r2SCAN run on amorphous gallium-zinc oxide (1:1 Ga:Zn), Ga atom (bonded to 5 O at 1.81 to 2.07 Å), quenched structure 4, no defects (remark: such values missed their lab check; a learned potential made the glass) finished: ⁷¹Ga C_Q = -17.2 MHz, quadrupolar asymmetry = 0.04
r2SCAN run on In-Ga-Zn oxide (amorphous, 1:3:2 metal atomic ratio), Ga atom (bonded to 4 O at 1.81 to 1.89 Å), quenched structure 6, no defects (remark: such values missed their lab check; a learned potential made the glass) finished: ⁷¹Ga C_Q = 11.1 MHz, quadrupolar asymmetry = 0.63
HSE06 on r²SCAN geometries run on amorphous indium-gallium oxide (1:2 In:Ga), Ga atom (bonded to 4 O; 3.63 Å from the defect) at an O vacancy with one H 3.4 Å away (charge +1; as H on metal; the missing O was bonded to 1 In and 3 Ga; the metals nearest to the vacant site are Ga at 1.8 Å, Ga at 2.0 Å, Ga at 2.2 Å, In at 2.7 Å and Ga at 3.3 Å) (remark: such values missed their lab check; a learned potential made the glass) finished: ⁷¹Ga C_Q = -21.9 MHz
r2SCAN run on In-Ga-Zn oxide (amorphous, 1:4:1 metal atomic ratio), Ga atom (bonded to 4 O; 3.63 Å from the defect) at interstitial H (charge -1; as H on metal; nearest metals Ga at 1.8 Å, In at 1.9 Å, Ga at 2.2 Å, Ga at 3.2 Å and Ga at 3.3 Å) (remark: such values missed their lab check; a learned potential made the glass; usually not the lowest form at this charge; includes a lasting rearrangement of the glass) finished: ⁷¹Ga C_Q = 14.4 MHz, quadrupolar asymmetry = 0.40